PBE+D3(BJ) predicts that ordered Mo0.25W0.75Te2 [Pm] (ε_[100] = -1.2%, uniaxial) has a longest distance from Te to its first shell of neighbours of 2.802 Å and a mean transverse strain of 0.458 %.
PBEsol gives ordered PbSe0.4Te0.6 [C2/m] (under biaxial strain of -1% in the (001) plane) a longest distance from Te to its first shell of neighbours of 3.244 Å and a strain normal to the (001) plane of 0.628 %.
r²SCAN gives Ge6SSe3Te2 [C2/m] (under 1.5 GPa pressure) a longest distance from Te to its first shell of neighbours of 2.951 Å and a change in volume of -2.877 %.
PBE gives CuGaSTe [I212121] (-2.4% biaxial strain in the (010) plane) a longest distance from Te to its first shell of neighbours of 2.606 Å and a strain normal to the (010) plane of 2.748 %.
PBEsol predicts that Zn10SSe8Te [Cm] (-2% biaxial strain in the (001) plane) has a longest distance from Te to its first shell of neighbours of 2.587 Å and a strain normal to the (001) plane of 1.599 %.
PBE+D3(BJ) gives AuAlTeSe [Pmm2] a longest distance from Te to its first shell of neighbours of 2.790 Å.
rev-vdW-DF2 gives Tl2SnTe3 [C2/m] (under biaxial strain of +1.2% in the (001) plane) a longest distance from Te to its first shell of neighbours of 2.862 Å and a strain normal to the (001) plane of -0.844 %.
PBEsol predicts that BaTeSe [Fmmm] has a longest distance from Te to its first shell of neighbours of 2.758 Å.
r²SCAN gives BeGeCTe [I212121] (ε_[100] = -2.4%, uniaxial) a longest distance from Te to its first shell of neighbours of 2.592 Å and a mean transverse strain of 0.843 %.
PBE predicts that Hg2ZnTe3 [Imm2] (ε_[010] = +1%, uniaxial) has a longest distance from Te to its first shell of neighbours of 2.887 Å and a mean transverse strain of -0.307 %.
PBE predicts that In8SeSTe6 [Cmm2] (+2% uniaxial strain along [001]) has a longest distance from Te to its first shell of neighbours of 2.867 Å and a mean transverse strain of -0.404 %.
PBEsol predicts that Pb2SeTe [Pmc21] has a longest distance from Te to its first shell of neighbours of 3.238 Å.
rev-vdW-DF2 gives TiSiTe2 [Pmm2] (under 1.5 GPa pressure) a longest distance from Te to its first shell of neighbours of 3.040 Å and a change in volume of -3.868 %.
r2SCAN+rVV10 predicts that Ge4Se3Te [Pm] (-1.2% biaxial strain in the (001) plane) has a longest distance from Te to its first shell of neighbours of 2.780 Å and a strain normal to the (001) plane of 0.717 %.
rVV10 gives WSeTe [Cm] (+0.8% biaxial strain in the (001) plane) a longest distance from Te to its first shell of neighbours of 2.767 Å and a strain normal to the (001) plane of -0.318 %.
PBE gives PbCd3Se2Te2 [Pm] (under biaxial strain of -1.6% in the (010) plane) a longest distance from Te to its first shell of neighbours of 3.127 Å and a strain normal to the (010) plane of 1.600 %.
PBEsol predicts that Rb2MnTe2 [Ibam] (under biaxial strain of -0.75% in the (001) plane) has a longest distance from Te to its first shell of neighbours of 2.717 Å and a strain normal to the (001) plane of 0.382 %.
rev-vdW-DF2 gives W2Mo2Se7Te [Pm] (-0.75% biaxial strain in the (100) plane) a longest distance from Te to its first shell of neighbours of 2.714 Å and a strain normal to the (100) plane of 0.534 %.
PBE gives W2TeO9 [Cmmm] a longest distance from Te to its first shell of neighbours of 1.931 Å.
PBEsol gives CdHg3Se2Te2 [Pm] (-2.4% biaxial strain in the (001) plane) a longest distance from Te to its first shell of neighbours of 2.822 Å and a strain normal to the (001) plane of 2.129 %.
rev-vdW-DF2 gives Pt4S3Se4Te [Pm] (+2% biaxial strain in the (001) plane) a longest distance from Te to its first shell of neighbours of 3.330 Å and a strain normal to the (001) plane of -1.929 %.
PBEsol gives Ti5Te2Se2 [C2/m] (under biaxial strain of -3.6% in the (100) plane) a longest distance from Te to its first shell of neighbours of 2.909 Å and a strain normal to the (100) plane of 2.961 %.
PBE gives ordered SnS0.2Te0.8 [I4/mmm] (under biaxial strain of +1% in the (001) plane) (remark: doubtful) a longest distance from Te to its first shell of neighbours of 3.332 Å.
r²SCAN gives Mg2Cd3ZnTe6 [C222] (ε_[100] = -0.5%, uniaxial) a longest distance from Te to its first shell of neighbours of 2.841 Å and a mean transverse strain of 0.193 %.